Calculations on Re diffusion via vacancies in orthorhombic RhSi (No. 62) (on Rh's site, paired with a vacancy of Rh, axes b < a < c) with RPBE on r²SCAN geometries (remark: not checked against measurements; activation energies built on it missed their lab check) yield a migration barrier (along [010]) of 2.81 eV, a upper bound on the migration barrier (within the (001) plane) of 2.96 eV, a upper bound on the migration barrier (in all three dimensions) of 3.65 eV and a top of the highest hop in which the guest moves (above the lowest guest-vacancy pair) of 2.81 eV.
Calculations on Ni diffusion via vacancies in orthorhombic Si₂Ti (No. 63) (on Ti's site, paired with a vacancy of Ti, axes a < c < b) with PBEsol on r²SCAN geometries (remark: not checked against measurements; activation energies built on it missed their lab check) yield a migration barrier (along [100]) of 3.63 eV, a upper bound on the migration barrier (within the (010) plane) of 4.30 eV, a upper bound on the migration barrier (in all three dimensions) of 6.09 eV and a top of the highest hop in which the guest moves (above the lowest guest-vacancy pair) of 3.97 eV.
Calculations on diffusion of interstitial Rh in hexagonal Hf (No. 194) with optB86b-vdW on r²SCAN geometries (remark: not checked against measurements; activation energies built on it missed their lab check) yield a migration barrier (along [010]) of 0.16 eV, a migration barrier (within the (001) plane) of 0.17 eV and a migration barrier (in all three dimensions) of 0.16 eV.
Calculations on Co diffusion via vacancies in cubic AlOs (No. 221) (on Al's site, paired with a vacancy of Al) with RPBE on r²SCAN geometries (remark: not checked against measurements; an upper bound; activation energies built on it missed their lab check) yield a migration barrier (in all three dimensions) of 3.76 eV and a top of the highest hop in which the guest moves (above the lowest guest-vacancy pair) of 1.76 eV.